Simulation summary

Crystal  Space group  Method  Result
CuSc$_3$N  R$\bar{3}$c  r²SCAN+rVV10  formation energy -1.02 eV/atom
KNaRhH5  Pmm2  DFT (r2SCAN)  highest vibration at Γ, without the longitudinal shift 1882 cm⁻¹